DFT results

ZnO(10-10) (wurtzite), hydroxylated, with 3.0 terminal OH/nm², 3.0 bridging OH/nm² and 3.0 H2O/nm², surface O atom (bonded to H and Zn, and to Al of the adsorbate; accepting an H bond from O; 0.1 Å above the adsorbate-free surface's top heavy atom) beside the adsorbed product of the step O-H* + AlMe3 → O-AlMe2* + CH4, coverage 0.75 per nm²; r²SCAN+rVV10 (remark: the product may have lower forms); bond length O-H: 0.97 Å; bond length O-Zn: 1.98 Å; bond length O-Al (to the adsorbate): 1.88 Å; hydrogen-bond length from H to its acceptor (accepted from O): 2.00 Å